DFT results

orthorhombic SnNiTi$_2$ (space group Ama2, orthorhombic); DFT-PBEsol; calculated band gap: 0.00 eV
2H-SiC(10$\bar{1}$0) slab (space group P6$_3$mc, hexagonal), 13.3 Å film, hydrogen-capped; DFT (LDA); conduction band minimum below the vacuum level: 2.62 eV
CsRbO2 (space group Imm2), (100) surface, 8.4 Å film; HSE06@PBE; calculated smallest direct gap: 2.402 eV
monoclinic ordered Si$_{0.5}$Ge$_{2.5}$N$_4$ (space group Pm, monoclinic), Sb$_{Ge}$ defect (site 3 of 5), 1 in 10; PET-OMat-S+D3(BJ) (machine-learned potential); substitutional energy: 3.09 eV
KNa3In2Al2 (space group P-4m2); DFT-PBE (remark: doubtful: it includes the strain energy of another functional's geometry); E$_{form}$: 0.08 eV per atom
orthorhombic AlIrCu (space group Pmmm, orthorhombic); DFT-PBEsol; a: 2.781 Å; unit-cell edge length b: 4.103 Å; unit cell dimension c: 4.224 Å
orthorhombic ordered W$_{0.5}$Mo$_{0.5}$O$_3$ (space group Pmc2$_1$, orthorhombic), 2D slab, 1 layer; DFT-PBEsol (remark: doubtful); E$_{vac}$ − E$_{VBM}$: 8.82 eV
trigonal AlAg (space group P3m1, trigonal); DFT-PBEsol; density of states N(E) averaged over approximately E$_F$ ± 0.4 eV: 0.329 states/eV per atom
CuPt-ordered In2PAs (space group R3m), (11-20) surface, 4.2 Å film; DFT-PBEsol; E$_{vac}$ − E$_{VBM}$: 5.25 eV
trigonal VInC$_2$ (space group P3m1, trigonal), N$_{C}$ defect (next to 1 V), 6.25% N; DFT-PBE (remark: doubtful); density of states N(E) averaged over approximately E$_F$ ± 0.4 eV: 0.434 states/eV per atom; spin polarisation in the vicinity of the Fermi level: 15.53 %
orthorhombic Cd$_2$SbTaAs$_4$ (space group Pmm2, orthorhombic), Si$_{As}$ defect (next to 2 Cd and 2 Sb), 1 in 16; PET-MAD-S 1.6 (machine-learned potential); substitutional energy: 0.61 eV
trigonal ordered In$_{0.5}$Al$_{0.5}$N(11$\bar{2}$0) slab (space group P3m1, trigonal), 5.0 Å film; PBEsol+D3; E$_{vac}$ − E$_{VBM}$: 5.06 eV
trigonal Fe$_3$VTi$_2$ (space group P$\bar{3}$m1, trigonal); DFT-PBE; magnetic moment per atom: 0.09 μB per atom
monoclinic ordered In$_{0.25}$Ga$_{0.25}$Al$_{0.5}$N (space group Pm, monoclinic), neutral Al$_{Ga}$ defect, 32-atom cell, from the pure elements; MACE-MPA-0 (machine-learned potential); E$_f$: -1.83 eV
tetragonal SnCuO$_2$ (space group P4mm, tetragonal), 2D slab, 2 layers; PBE+D3(BJ) (remark: doubtful); cleavage energy: 0.43 J/m²
FeV, (110)-oriented film, about 10 Å thick, with Al for the outermost V; DFT (LDA); density of states N(E) averaged over approximately E$_F$ ± 0.2 eV: 0.781 states/eV per atom; largest on-site spin moment: 0.000 Bohr magnetons